Computed values

trigonal ordered Rb0.5Na0.5AgSe (space group P-3m1, no. 164), in the KNaAg2Se2 lattice
functional: HSE
calculated minimum direct band gap: 1.019 eV

tetragonal Fe6ZnSi (space group P4/mmm, no. 123)
functional: PBEsol+SOC
DOS within ~0.2 eV of EF: 0.822 states/eV per atom
highest spin moment of any atom: 2.441 μB
highest atom-resolved orbital moment mL in absolute value: 0.055 μB

Fe2PdPt (space group I-4m2)
functional: HSE
highest spin moment of any atom: 3.557 μB

cubic CoV (space group Pm-3m, no. 221)
functional: GGA-PBEsol
remark: without LO-TO splitting
ω_max(Γ): 204 1/cm

monoclinic ordered Mg0.25Zn0.75GeO3 (space group C2, no. 5)
functional: GGA-PBEsol
V/N: 11 A^3/atom

tetragonal Mg6AgZn (space group I4/mmm, no. 139)
functional: r²SCAN
calculated E_gap: 0.0 eV

monoclinic SrZn2Cl2F4 (space group Cm, no. 8)
functional: AM05
remark: doubtful: it includes the strain energy of another functional's geometry
SrZn2F6–SrZn2Cl6 mixing energy (C2/m endmembers as reference): 32.59 meV/atom

Zr2Se (space group P63/mmc)
functional: WC
DOS within ~0.2 eV of EF: 0.529 states/eV per atom

monoclinic LuSc3N2O3 (space group Cm, no. 8)
functional: GGA-PBEsol
G_Hill: 79.12 GPa
aggregate Young's modulus Y (VRH): 201.5 GPa
highest phonon frequency at q = 0 for the cell used in the calculation: 750.5 1/cm
Lu4N2O3–Sc4N2O3 mixing energy (C2/m endmembers as reference): 9.884 meV/atom
Poisson's ratio from the Hill-averaged bulk and shear moduli: 0.273
speed of sound (longitudinal, polycrystalline): 6.705 km s⁻¹

Ta2CrIr (space group P4/mmm), at 8 GPa
functional: HSE
DOS within ~0.2 eV of EF: 0.485 states/eV per atom
average vF: 4.403 10⁵ m/s

tetragonal Fr2CdH4 (space group I4/mmm, no. 139)
functional: HISS
remark: without LO-TO splitting
ω_max(Γ): 1114 1/cm

orthorhombic PbCd3SSe3 (space group Pmm2, no. 25)
functional: DD-PBE0
calculated minimum direct band gap: 2.290 eV